First-principles data

| Compound | Functional | Remark | Result |
|---|---|---|---|
| Sn-In-Ge-O glass (cation ratio Sn:In:Ge = 43:36:21) | DFT (r2SCAN) | a learned potential made the glass | ε_s 15.0 |
| La-Zr-Hf-O glass (cation ratio La:Zr:Hf = 62:26:12) | DFT (r2SCAN) | a learned potential made the glass | ε_s 25.8 |
| Hf-Si-Al-Ti-O glass (cation ratio Hf:Si:Al:Ti = 54:24:11:11) | r2SCAN+rVV10 | a learned potential made the glass | density 6.403 g/cm^3; modulus of elasticity in tension 117 GPa; mean coordination of the cations 5.42; avg. bond length 1.970 Å; energy of formation -3.42 eV atom⁻¹ |
| Al24.7Si17.2O31.4N26.7 glass | DFT (r2SCAN) | a learned potential made the glass | ε_s 8.69 |
| Si24.4Ta11O41.4N23.3 glass | hybrid DFT (HSE06) | a learned potential made the glass | calculated band gap (tail states included) 3.34 eV |
| Al23.5Y20.8O34N21.7 glass | DFT (r2SCAN) | a learned potential made the glass | ε_s 15.9 |
| (Hf0.54Si0.27Zr0.19)O2 glass | DFT (r2SCAN) | a learned potential made the glass | ε_s 14.0 |
| germanium-arsenic-sulfur glass (9 at.% Ge, 35 at.% As and 56 at.% S) | r2SCAN with HSE06's shift | a learned potential made the glass | real part of the refractive index at 1550 nm 2.410 |